DFT results

DFT-HSE06 predicts that Sr2La2Ag2SeS5 (space group Cm) has a calculated smallest direct gap of 2.016 eV.
DFT-HSE06 predicts that SrIn2P2 (space group R-3m, #166) has a lattice parameter a of 4.121 Å, a length of lattice vector c of 26.86 Å, a calculated density of 4.782 g/cm3 and an average nearest-neighbour interatomic distance of 2.722 Å.
DFT-PBEsol predicts that W2Mo2Al3Pt (space group Cmm2) has a minimum optical phonon frequency ω_min at the Γ point (imaginary modes negative) of -61.36 1/cm.
r²SCAN+rVV10 predicts that Zr2TiNi (space group P4/mmm, #123) (remark: doubtful: it includes the strain energy of another functional's geometry) has an E_form of -0.16 eV per atom.